Calculated properties

Task: estimate the GGA-PBEsol result for monoclinic ScAlTe3 (scandium aluminum telluride) [P21/m, monoclinic].
Answer: volume 31.6 Å³ per atom

Task: estimate the LDA result for CsCl-type PtAl.
Answer: volume 14.1 Å³ per atom

Q: What does mBEEF give for Zr3Al3Si2C4 [P-3m1]?
A: The volume is 13.5 Å³ per atom.

Task: estimate the r2SCAN+SOC result for orthorhombic ScInZr2C4 (scandium indium zirconium carbide) [Cmmm, orthorhombic].
Answer: volume 13.2 Å³ per atom